{"compound": "Σ7 (21-30)[0001] symmetric tilt grain boundary in hcp Re", "method": "RPBE", "remark": "the same calculation in r2SCAN missed its lab check", "interfacial energy of the grain boundary [J/m²]": 1.520}
{"compound": "Σ83 (119)[1-10] symmetric tilt grain boundary in fluorite CoSi2", "method": "RPBE", "remark": "not checked against measurements; may include another fault beside the boundary; a lower structure may exist", "interfacial energy of the grain boundary [J/m²]": 0.945}
{"compound": "symmetrical tilt grain boundary (11-22)[1-100] in hcp titanium", "method": "r2SCAN", "remark": "this method missed its lab check; r2SCAN puts another bulk phase lower; may depend on the cell's size; the boundary is a wide layer; sensitive to the k-points", "interfacial energy of the grain boundary [J/m²]": 0.128, "GB excess volume per unit area [Å]": 0.06}
{"compound": "Σ49 (9-14)[11-2] symmetric tilt grain boundary in fcc Cu", "method": "PBEsol", "remark": "the same calculation in r2SCAN missed its lab check", "interfacial energy of the grain boundary [J/m²]": 1.084}
{"compound": "[001] symmetric tilt GB Σ13(320) of bcc-Mo", "method": "RPBE", "remark": "the same calculation in r2SCAN missed its lab check", "interfacial energy of the grain boundary [J/m²]": 1.726}
{"compound": "Σ57 STGB with boundary plane (227) and tilt axis [1-10] in bcc tungsten", "method": "RPBE", "remark": "the same calculation in r2SCAN missed its lab check", "interfacial energy of the grain boundary [J/m²]": 2.468}
{"compound": "the (201)[010] symmetric tilt grain boundary in rutile SnO2", "method": "r2SCAN", "remark": "not checked against measurements; may depend on the cell's size", "interfacial energy of the grain boundary [J/m²]": 1.957, "GB excess volume per unit area [Å]": 0.15}
{"compound": "Σ7 (111) twist grain boundary in rock-salt TiN", "method": "PBEsol", "remark": "not checked against measurements", "interfacial energy of the grain boundary [J/m²]": 1.810}
{"compound": "45.0°/[110] asymmetric tilt boundary joining the (-2 2 7) plane of one grain to the (-5 5 3) plane of the other in CsCl-type RuAl", "method": "r2SCAN", "remark": "not checked against measurements; a lower structure may exist", "specific grain boundary energy [J/m²]": 1.78}
{"compound": "Σ5 (310)[001] symmetric tilt grain boundary in rock-salt MgO", "method": "HSE06", "remark": "not checked against measurements", "interfacial energy of the grain boundary [J/m²]": 1.581}
{"compound": "Σ9 (111)/(-1-15)[1-10] asymmetric tilt grain boundary in rock-salt ZrN", "method": "PBEsol", "remark": "not checked against measurements", "interfacial energy of the grain boundary [J/m²]": 2.518}
{"compound": "asymmetric 50.1° grain boundary (2 -3 0)/(-2 8 -7) (Σ39) in fcc Al", "method": "PBEsol", "remark": "not checked against measurements; a lower structure may exist; sensitive to the k-points", "specific grain boundary energy [J/m²]": 0.57}
{"compound": "the (22-47)[1-100] symmetric tilt grain boundary in hcp Ru", "method": "PBEsol", "remark": "the same calculation in r2SCAN missed its lab check", "interfacial energy of the grain boundary [J/m²]": 2.267}
{"compound": "(110) twin boundary in NiSi with the MnP structure", "method": "RPBE", "remark": "not checked against measurements", "interfacial energy of the grain boundary [J/m²]": 0.546}
{"compound": "39° (2 -1 2)/(3 -7 14) asymmetric grain boundary in C11b MoSi2", "method": "RPBE", "remark": "not checked against measurements; a lower structure may exist", "specific grain boundary energy [J/m²]": 2.17}
{"compound": "(532)[-111] symmetric tilt boundary (Σ19) in a bcc tantalum bicrystal", "method": "RPBE", "remark": "the same calculation in r2SCAN missed its lab check; may depend on the cell's size", "interfacial energy of the grain boundary [J/m²]": 0.943}
{"compound": "CsCl-type RhAl Σ17 (410)[001] STGB", "method": "RPBE", "remark": "not checked against measurements", "interfacial energy of the grain boundary [J/m²]": 1.311}
{"compound": "fcc Ir Σ9[1-10](114) STGB", "method": "r2SCAN", "remark": "this method missed its lab check; a lower structure may exist", "specific grain boundary energy [J/m²]": 1.63, "excess volume per area, ΔV/A [Å]": 0.31}
{"compound": "Σ5 (210)[001] symmetric tilt grain boundary in C11b WSi2", "method": "r2SCAN", "remark": "not checked against measurements", "specific grain boundary energy [J/m²]": 1.749, "excess volume per area, ΔV/A [Å]": 0.17}
{"compound": "Σ9 (552)/(-1-12)[1-10] asymmetric tilt grain boundary in CsCl-type NiAl", "method": "r2SCAN", "remark": "not checked against measurements; may depend on the cell's size", "specific grain boundary energy [J/m²]": 1.248, "excess volume per area, ΔV/A [Å]": 0.35}
{"compound": "Σ19 (331)[1-10] symmetric tilt grain boundary in fcc Au", "method": "r2SCAN", "remark": "this method missed its lab check", "specific grain boundary energy [J/m²]": 0.322, "excess volume per area, ΔV/A [Å]": 0.35}
{"compound": "the asymmetric 52.2° grain boundary (5 -11 3)/(-5 -9 7) (Σ31) in fcc Rh", "method": "PBEsol", "remark": "not checked against measurements", "specific grain boundary energy [J/m²]": 1.47}
{"compound": "61° asymmetrical (2 4 -3)//(-1 -5 3) grain boundary in TiSi2 (C54)", "system": "a shortest, c longest", "method": "PBEsol", "remark": "not checked against measurements", "specific grain boundary energy [J/m²]": 1.5}
{"compound": "the Σ5 (210)[001] symmetric tilt grain boundary in θ-CuAl2", "method": "PBEsol", "remark": "not checked against measurements", "interfacial energy of the grain boundary [J/m²]": 0.384}
{"compound": "diamond-cubic Si Σ3 (11-1)/(-1-15)[1-10] ATGB", "method": "r2SCAN", "remark": "not checked against measurements; a lower structure may exist", "interfacial energy of the grain boundary [J/m²]": 0.721, "GB excess volume per unit area [Å]": 0.37}
{"compound": "β-Ga2O3 (112) twin boundary", "method": "r2SCAN", "remark": "not checked against measurements", "interfacial energy of the grain boundary [J/m²]": 1.404, "GB excess volume per unit area [Å]": 0.45}
{"compound": "the Σ75 (7-51)[11-2] symmetric tilt grain boundary in rock-salt HfN", "method": "PBEsol", "remark": "not checked against measurements", "interfacial energy of the grain boundary [J/m²]": 2.224}
{"compound": "the Σ9 (552)/(-1-12)[1-10] asymmetric tilt grain boundary in bcc Fe", "method": "RPBE", "remark": "the same calculation in r2SCAN missed its lab check", "interfacial energy of the grain boundary [J/m²]": 1.614}
{"compound": "Σ5 (001) twist grain boundary in fluorite NiSi2", "method": "RPBE", "remark": "not checked against measurements; a lower structure may exist", "interfacial energy of the grain boundary [J/m²]": 0.860}
{"compound": "symmetrical tilt grain boundary (10-11)[1-210] in hcp zirconium", "method": "RPBE", "remark": "the same calculation in r2SCAN missed its lab check; sensitive to the k-points", "interfacial energy of the grain boundary [J/m²]": 0.106}
{"compound": "the Σ3 (55-4)/(-1-18)[1-10] asymmetric tilt grain boundary in bcc Nb", "method": "RPBE", "remark": "the same calculation in r2SCAN missed its lab check", "interfacial energy of the grain boundary [J/m²]": 0.578}
{"compound": "the asymmetric 41° grain boundary (1 -1 3)/(-2 -3 4) in MnP-type RhSi", "method": "PBEsol", "remark": "not checked against measurements", "specific grain boundary energy [J/m²]": 1.3}